DFT results

the (33-61) twin boundary of WC-structured MoP was studied in r2SCAN, where its maximum interstitial hole radius (hole center to nearest nucleus) equals 2.33 angstrom.

the a fault with a vector of about [0.25 -0.5 0.25], which began as the Al-rich antiphase boundary on (1 0 1) with displacement vector 1/2[1 -1 0] in L12 Al3Lu was studied in r2SCAN (remark: it slid to another displacement vector as it relaxed), where its distance from the center of the largest interstitial hole to the nearest nucleus equals 2.08 angstrom.

the asymmetric 33.6° grain boundary (-2 -13 5)/(-3 -3 2) (Σ33) in CsCl-type OsAl was studied in r2SCAN, where its distance from the center of the largest interstitial hole to the nearest nucleus equals 2.06 angstrom.

the Σ3 (110)/(114) asymmetric tilt boundary with a [1-10] tilt axis in diamond-structured C was studied in r2SCAN (remark: may depend on the cell's size), where its maximum interstitial hole radius (hole center to nearest nucleus) equals 1.89 angstrom.